Computed values

crystal, symmetry, method, volume [Å³/atom]
Na5Sb4, I4/mmm, r2SCAN+rVV10, 26.5
BaTa2S4, Pmm2, r2SCAN+rVV10, 21.8
HgSeO2F, P-1, r2SCAN+rVV10, 17.9
NaRu2As2, I4/mmm, rev-vdW-DF2, 18.0
AgTaSe2, P63mc, r2SCAN+rVV10, 20.2
Ag2PtBr6, P-3, r2SCAN+rVV10, 27.7
HfTcH, P4/mmm, r2SCAN meta-GGA, 12.4
KLuHfSe4, P2/m, r2SCAN meta-GGA, 30.4
SrMg2As2, P-3m1, r2SCAN+rVV10, 24.8
Ba2LaSbO6, R-3, DFT (PBEsol), 15.9
ThIrCu, P-6m2, r2SCAN+rVV10, 20.0
LiLuTe2, P3m1, r2SCAN+rVV10, 29.8
TaOCl2, C2/m, HSE06 hybrid DFT, 23.1
CsBiOBr2, P4/mmm, rev-vdW-DF2, 31.5
Li4MgSeS2, R-3m, HSE06 hybrid DFT, 16.4
tetragonal KSbF6, P42/mcm, r2SCAN+rVV10, 16.0
Zr3Nb2Sn3B, P63/mcm, r2SCAN meta-GGA, 19.1
NaBa2AgO4, I4/mmm, r2SCAN+rVV10, 16.5
LaScSi, I4/mmm, r2SCAN meta-GGA, 25.7
Cu3Sb, I4/mmm, r2SCAN meta-GGA, 16.1
AgSbP14, Pnma, r2SCAN meta-GGA, 22.3
ZnSnN2, Pmc21, HSE06 hybrid DFT, 13.4
Cs2Se2O5, C2/c, r2SCAN+rVV10, 21.9
LiVP, P4/nmm, DFT (PBEsol), 14.1